First-principles data

According to RPBE//r²SCAN+rVV10, the ligand transfer O* + TiF4 → O-TiF3* + F*, which hands F to a top Ga atom (originally bonded to 3 O) on adsorbate-free β-Ga2O3(010) (1.37 nm^2 surface supercell) (remark: not checked against measurements; the surface is metastable, as it has a lower form) has a pre-reaction adsorption energy, negative for a bound state of -1.31 eV and a reaction energy from the separated reactants to the product of -1.49 eV.

At the LAK on r²SCAN geometries level, an O atom (bonded to 2 In and 1 Ga at 2.00 to 2.10 Å) in amorphous indium-gallium oxide (1:2 In:Ga) (quenched sample no. 6, free of defects) (remark: such values missed their lab check; a learned potential made the glass) shows a C_Q(¹⁷O) of -3.59 MHz.

At the ωB97M-V/SMD//B3LYP-D4 level, the first intermediate in the aqueous cleavage of the Si-O bond of Si(NH2)(OH)2-OSiH3 (a cluster model of silicon oxynitride) by HF with HCl (3 further explicit waters, etchant at 1 mol/L, its parts already together, associative path; at this point: adduct) shows a bond order (Wiberg) of the Si–O linkage to the departing fragment of 0.69, an IAO atomic charge at the Si centre of 1.91 e, an IAO-derived partial atomic charge on the O being displaced of -1.03 e and a Si–F Wiberg index for the newly created bond of 0.51.

According to PBEsol on r²SCAN geometries, an extra Co atom in amorphous SiO2 of ordinary density, built by bond switching (charge +3, Fermi level at mid-gap, mean over cells' lowest sites) (remark: not checked against measurements; the glass is a bond-switching model; charge or spin leaves the guest in some cells) has an E_sol vs. bulk Co of 9.14 eV and a solution energy relative to a free Co atom of 3.32 eV.

According to rev-vdW-DF2, Al(CH3CH(CH2)CH3) adsorbed on Al-terminated Ni2Al3(10-11) (remark: this method missed its lab check) has a formation energy E_f with respect to solid aluminum and gaseous CH4 and H2 of 1.71 eV.

At the r²SCAN on HSE06 geometries level, a Ca–F defect pair (Ca_Ga–F_i) in wurtzite gallium mononitride (charge -1, spin 1/2, about C1 symmetry, nucleus: Ga with 4 N at 1.93 to 1.97 Å, 1.97 Å from the atom with the most spin) shows a ⁶⁹Ga nuclear quadrupole coupling eQV_zz/h of 19.0 MHz and a ∫(ρ↑ − ρ↓) dV over the atom's Voronoi cell of -0.008 electrons.

At the HISS level, a W interstitial defect in zinc-blende gallium monoarsenide (net magnetization 1 μB (q = +1), 0 μB (q = 0)) (remark: from an extrapolated curve; such barriers missed their lab check, and real ones can be far lower) shows a height of the crossing point above the initial-state minimum in the configuration coordinate diagram, hole capture at q = 0 of 1.85 eV.

At the r²SCAN ΔSCF level, a C–Mo defect pair (C_S–Mo_W) in 2H-tungsten(IV) sulfide (2H polytype, at the measured lattice, charge 0, atom: Mo with 1 C at 2.02 Å and 5 S at 2.41 to 2.43 Å, part of the defect) (remark: such values missed their lab check, which had only other elements) shows a Mo 3d core-level shift with respect to Mo_W in the 0 charge state of -0.17 eV, an initial-state contribution to the Mo 3d core-level shift relative to substitutional Mo on the W site in charge state 0 of -0.19 eV and a final-state component of the Mo 3d CLS (vs. Mo_W with q = 0) of 0.02 eV.

At the DD-RSH-CAM level, Ag at the Pb position in lead zirconate titanate 50/50 in R3m, #160 (site 3a, first coordination shell 9 × O, average site–O distance 2.77 Å) (remark: less sure for a partly filled d or f shell; a charge may not be stable; this method missed its lab check) shows a (-/+) defect level above the top of the valence band of 0.74 eV, a (-/+) defect level below the bottom of the conduction band of 3.68 eV, a (2-/-) defect level above the top of the valence band of 3.34 eV and a (2-/-) defect level below the bottom of the conduction band of 1.08 eV.

At the CCSD(T)//ωB97X-D3(BJ) level, O⁻ formation from gaseous WOF4(AsH3) by electron-induced ion-pair dissociation, leaving WF4(AsH3)⁺ (remark: not checked against measurements; some of this molecule's thresholds have a large triples correction) shows a thermodynamic energy threshold E_thr at 0 K of 13.62 eV.

At the r²SCAN ΔSCF on r²SCAN+rVV10 geometries level, a C atom (in CO; bonded to O, and to 3 Ta of the surface) of reacted CO2 (split into CO (on Ta) and O (on Ta)) on bare Ta(110) (coverage 0.81 per nm²) (remark: other products may be lower) shows a C 1s binding energy (referenced to the Fermi level, calibrated to one measured line) of 283.84 eV.

At the DFT-HSE06 level, a near-interfacial F_i defect in the SiO2-on-Si(001) structure (model #2) (1.3 Å deep in the Si from interface 1, bonds to 2 Si at charge +1 vs. 1 Si at charge -1) (remark: one site in one model; a metastable level; includes a wider rearrangement of the stack; its rebonding leaves an atom further out short of a bond; the defect moves or rebonds away from this site; its depth differs with its charge; this method missed its lab check) shows a (0/-1) charge transition level above the Si VBM of 0.44 eV, an E_CBM(Si) − ε(0/-1) of 0.69 eV, an E(0/-1) − EV, with EV of amorphous SiO2 of 4.20 eV and an E_CBM(a-SiO2) − ε(0/-1) of 3.27 eV.

According to DFT (LDA), Y,V co-doped antipolar orthorhombic Pbca ZrO2 with 9.38% Y and 9.38% V on the cation sites (fully relaxed Zr26Y3V3O64 supercell, one special quasi-random structure) (remark: not checked against measurements; the polar phase is strongly distorted) has a total energy relative to the ferroelectric orthorhombic phase (Pca21) of 10.5 meV per formula unit.

According to DFT-r2SCAN, an In atom (neighbours O at 2.06, 2.15, 2.20 and 2.25 Å; H at 1.77 Å; nearest metal Zn at 3.03 Å; 1.77 Å from the defect) at an O vacancy with one H 2.6 Å away (charge -1; as H on metal; the missing O was bonded to 2 In and 2 Zn; the metals nearest to the vacant site are Zn at 1.6 Å, In at 1.9 Å, In at 2.1 Å, Zn at 2.5 Å and Zn at 3.5 Å) in a-InGaZnO (In:Ga:Zn = 2:1:1) (remark: not checked against measurements; a learned potential made the glass; metals trap two of the electrons, and in HSE06 such forms are almost never as stable as charge +1; without the cell's charged background, about 0.2 eV higher per unit of positive charge; with the core hole its sign may differ) has an initial-state chemical shift of the In 1s binding energy from its mean in the defect-free film of 0.18 eV and an initial-state In 1s core-level binding energy shift relative to the same atom in the defect-free structure of -0.25 eV.

According to HSE06 on r²SCAN geometries, an O atom (bonded to 3 Ga and 1 Zn; 2.49 Å from the defect) at an O vacancy with one H 3.7 Å away (charge -1; as H on metal; the missing O was bonded to 1 Ga and 3 Zn; the metals nearest to the vacant site are Ga at 1.3 Å, Ga at 1.7 Å, Zn at 2.3 Å, Zn at 3.3 Å and Zn at 3.4 Å) in a-InGaZnO (In:Ga:Zn = 1:3:6) (remark: such values missed their lab check; a learned potential made the glass; metals trap two of the electrons, and in HSE06 such forms are almost never as stable as charge +1) has a C_Q(¹⁷O) of 3.02 MHz.

According to transition-state theory on RPBE//r²SCAN+rVV10, the reaction PH2* + H* → PH* + H2(g) (elimination from an adsorbed fragment; the group's H leaves with the other site's H) at the two atoms of one dimer (Ge-PH2 and Ge-H) on otherwise H-terminated Ge(001)-(2×1) (periodic surface cell, 2.56 nm²) (remark: not checked against measurements) has a log10(k/s⁻¹) at 300 °C of -1.4, a log10(k/s⁻¹) at 400 °C of 0.9 and a log10(k/s⁻¹) at 500 °C of 2.6.